DFT results

Q: What does transition-state theory on HSE06-D3(BJ)//r2SCAN+rVV10 give for the etch step (*Si)2(*SiH)Si(OH) + H2O(g) + H2O(g) → (*Si)2Si(OH)2 + *SiH2 + H2O(g) (H2O breaking the Si-Si dimer bond, with a second H2O as the proton's relay) on Si(100)-(2×1), with one H on each dimer atom (1.18 nm² cell) (remark: r2SCAN+rVV10 missed its lab check on barriers)?
A: The log10 of the rate constant of crossing the barrier in s⁻¹ (from the adsorbed state, 25 °C) is -9.0, the log10 of the rate constant of crossing the barrier in s⁻¹ (from the adsorbed state, 250 °C) is -0.4 and the log10 of the rate constant of crossing the barrier in s⁻¹ (from the adsorbed state, 600 °C) is 4.2.

Q: What does transition-state theory on HSE06-D3(BJ)//r2SCAN+rVV10 give for the etch step (*O)2SiF2 + HF(g) + HF(g) → (*O)SiF3 + *OH + HF(g) (HF breaking the Si-O back bond, with a second HF as the proton's relay; once the site has reacted with 1 HF) on OH-terminated α-cristobalite SiO2(101) (4.9 single silanols/nm²) (surface unit cell of 1.63 nm²) (remark: r2SCAN+rVV10 missed its lab check on barriers; a higher saddle may lie on the way)?
A: The log10 of the rate constant of crossing the barrier in s⁻¹ (from the adsorbed state, 25 °C) is -13.3, the log10 of the rate constant of crossing the barrier in s⁻¹ (from the adsorbed state, 250 °C) is -2.7 and the log10 of the rate constant of crossing the barrier in s⁻¹ (from the adsorbed state, 600 °C) is 2.9.

Task: estimate the transition-state theory on HSE06-D3(BJ)//r2SCAN+rVV10 result for the reaction CH3* → CH2* + H* (decomposition of an adsorbed fragment; the group's H moves to a surface Si atom that is two bonds from its site) at two neighbouring top atoms (Si-CH3 and bare Si) on 4H-SiC (0001) surface with the remaining sites H-covered (surface cell area 0.98 nm²) (remark: r2SCAN+rVV10 missed its lab check on barriers).
Answer: log10 of the rate constant of crossing the barrier in s⁻¹ (1100 °C) 8.2, log10 of the rate constant of crossing the barrier in s⁻¹ (1350 °C) 9.0 and log10 of the rate constant of crossing the barrier in s⁻¹ (1600 °C) 9.5

Task: estimate the transition-state theory on r2SCAN+rVV10 result for the reaction F* + BF2* → BF3 (ligand's removal by a reducing agent's fragment; following BF3 → BF2* + F*; the grafted B is bonded to one Ru of the surface) on unpassivated Ru(0001) surface (surface cell area 1.01 nm²) (remark: not checked against measurements).
Answer: log10 of the rate constant of crossing the barrier in s⁻¹ (100 °C) 9.2, log10 of the rate constant of crossing the barrier in s⁻¹ (200 °C) 9.8, log10 of the rate constant of crossing the barrier in s⁻¹ (300 °C) 10.2 and log10 of the rate constant of crossing the barrier in s⁻¹ (400 °C) 10.5

Q: What does transition-state theory on ωB97M-V//r2SCAN+rVV10 with a CCSD(T) cluster correction give for the reaction NH2* + H2S → SH* + NH3 (surface group's replacement) on β-Si3N4(10-10) with 4.5 NH2 and 4.5 NH per nm² (1.32 nm² cell) (remark: not checked against measurements)?
A: The log10 of the rate constant of crossing the barrier in s⁻¹ (from an intermediate, 300 °C) is 3.4 and the log10 of the rate constant of crossing the barrier in s⁻¹ (from an intermediate, 400 °C) is 4.7.

Q: What does transition-state theory on rev-vdW-DF2//r2SCAN+rVV10 give for the reaction Mg (adatom) + Al (top layer) → Mg (top layer) + Al (adatom) (an adatom's exchange into the top layer) on bare AlN(11-20) surface (surface cell area 1.07 nm²) (remark: not checked against measurements)?
A: The log10 of the rate constant of crossing the barrier in s⁻¹ (1100 °C) is 7.3, the log10 of the rate constant of crossing the barrier in s⁻¹ (1350 °C) is 8.2 and the log10 of the rate constant of crossing the barrier in s⁻¹ (1600 °C) is 8.8.

Q: What does transition-state theory on r2SCAN+rVV10 give for the reaction O-AlMe(OiPr)* + H2O → O-Al(OH)(OiPr)* + CH4 (co-reactant's ligand exchange; following O-H* + AlMe2(OiPr) → O-AlMe(OiPr)* + CH4; the grafted Al is bonded to one O and one OH of the surface) on hydroxylated α-Al2O3(0001), with 15.3 bridging OH per nm² (1.37 nm² cell) (remark: this method missed its lab check on barriers)?
A: The log10 of the rate constant of crossing the barrier in s⁻¹ (from the adsorbed state, 300 °C) is 7.0 and the log10 of the rate constant of crossing the barrier in s⁻¹ (from the adsorbed state, 400 °C) is 7.8.

Task: estimate the transition-state theory on r2SCAN+rVV10 result for the reaction Cl* + H* → HCl(g) (recombinative desorption) at the two atoms of one dimer (Ge-Cl and Ge-H) on otherwise H-covered Ge0.875Sn0.125(001)-2×1, strained to the lattice of Ge (−1.9%) (2.56 nm² cell) (remark: this method missed its lab check on barriers; one random arrangement of the alloy; the products lie above the transition state).
Answer: log10 of the rate constant of crossing the barrier in s⁻¹ (300 °C) -1.9, log10 of the rate constant of crossing the barrier in s⁻¹ (400 °C) 0.4 and log10 of the rate constant of crossing the barrier in s⁻¹ (500 °C) 2.1

Q: What does transition-state theory on RPBE//r2SCAN+rVV10 give for the reaction H* + H* → H2(g) (recombinative desorption) at neighbouring atoms of two dimers in one row (Ge-H and Ge-H) on otherwise clean Si(001)-2×1 (2.36 nm² cell) (remark: r2SCAN+rVV10 missed its lab check on barriers; a state with two lone dangling bonds may have a lower, spin-polarized form)?
A: The log10 of the rate constant of crossing the barrier in s⁻¹ (400 °C) is 2.9, the log10 of the rate constant of crossing the barrier in s⁻¹ (600 °C) is 5.3, the log10 of the rate constant of crossing the barrier in s⁻¹ (800 °C) is 6.8 and the log10 of the rate constant of crossing the barrier in s⁻¹ (1000 °C) is 7.8.

Task: estimate the transition-state theory on ωB97M-V//r2SCAN+rVV10 result for the reaction H* + H* → H2(g) (recombinative desorption) at two neighbouring top atoms (Ga-H and Ga-H) on H-covered GaN(0001), strained by −1.5% in its plane (three out of four top-layer atoms carry H, 1.02 nm² simulation cell) (remark: r2SCAN+rVV10 missed its lab check on barriers).
Answer: log10 of the rate constant of crossing the barrier in s⁻¹ (700 °C) -0.7, log10 of the rate constant of crossing the barrier in s⁻¹ (900 °C) 1.9 and log10 of the rate constant of crossing the barrier in s⁻¹ (1100 °C) 3.8

Task: estimate the transition-state theory on r2SCAN+rVV10 result for the reaction MoOCl4 → MoOCl3* + Cl* (dissociative adsorption) on unpassivated Co(0001) surface (surface cell area 0.84 nm²) (remark: this method missed its lab check on barriers; a lower path may exist).
Answer: log10 of the rate constant of crossing the barrier in s⁻¹ (from the adsorbed state, 100 °C) 10.8, log10 of the rate constant of crossing the barrier in s⁻¹ (from the adsorbed state, 200 °C) 11.1, log10 of the rate constant of crossing the barrier in s⁻¹ (from the adsorbed state, 300 °C) 11.3 and log10 of the rate constant of crossing the barrier in s⁻¹ (from the adsorbed state, 400 °C) 11.5

Task: estimate the transition-state theory on r2SCAN+rVV10 result for the etch step *ReO + *O → ReO2(g) (the Re is an adatom, and takes O from the terrace) on Re(0001) + 3.8 O nm⁻² (terrace) (surface unit cell of 1.05 nm²) (remark: not checked against measurements; the products lie above the transition state).
Answer: log10 of the rate constant of crossing the barrier in s⁻¹ (25 °C) 0.9, log10 of the rate constant of crossing the barrier in s⁻¹ (250 °C) 5.8 and log10 of the rate constant of crossing the barrier in s⁻¹ (600 °C) 8.4